Calculated properties

* hydroxylated m-HfO$_{2}$($\bar{1}$11) with terminal and bridging OH coverages of 2.3 and 2.3 nm⁻², O atom (in C4H13N2OSn; bonded to H and Sn, and to Hf of the surface) of the adsorbed product of the step O-Sn(NMe2)3* + H2O → O-Sn(NMe2)2(OH)* + HNMe2 (earlier: Sn(NMe2)4 binds at O-H and loses NMe2 as HNMe2), at a coverage of 0.76/nm²: r2SCAN ΔSCF on r2SCAN+rVV10 geometries (remark: its lab check passed, but had no case like this; the product may have lower forms) O 1s BE (vs. E$_{vac}$ of the adsorbate-free surface, one-point calibration to experiment) 537.42 eV, oxygen 1s core-electron binding energy shift (ΔCEBE) from the same level in the substrate 2.22 eV, O 1s CLS in the initial-state approximation, relative to the substrate peak 1.20 eV, final-state (screening) contribution to the O 1s binding energy shift from the substrate line 1.02 eV